Simulation summary

At the SevenNet-0 (machine-learned potential) level, the (11$\bar{2}$0) face of NiCuAl$_{3}$ (space group R3m) (4.2 Å thick layer) shows a surface energy of 1.32 J/m².

According to SOGGA, Ir3Co5 (space group I-4m2) has a density of states within about 0.4 eV of the Fermi level of 1.477 states/eV per atom, a spin polarisation near the Fermi level of -18.97 % and a largest spin moment on one atom of 1.616 μB.

At the DFT (r2SCAN) level, Hf$_{2}$Zr$_{5}$TiC$_{4}$N$_{4}$ (space group C2/m) shows a volume of 12.1 Å³ per atom.

At the DFT (r2SCAN) level, the (101) surface of RhAuIn4 (space group P4/mmm) (11.1 Å film) shows a work function of 4.09 eV.

At the HISS level, MnAuCu$_{6}$ (space group P$\bar{6}$m2) (remark: not the ground state) shows a density of states within about 0.4 eV of the Fermi level of 0.244 states/eV per atom, a spin polarisation near the Fermi level of 1.21 % and a largest spin moment on one atom of 4.519 μB.

At the DFT-LDA level, the (100) surface of YFe2GeP (space group I4mm) (5.8 Å film) shows a calculated band gap of 0.00 eV.

At the hybrid DFT (HSE06) level, MgCdSn$_{2}$O$_{6}$ (space group R3) shows a formation energy of -1.82 eV per atom.

At the DFT (r2SCAN) level, Nb$_{3}$Mo$_{3}$CuAl (space group R3) shows a lattice constant a of 7.124 Å and a lattice constant c of 8.681 Å.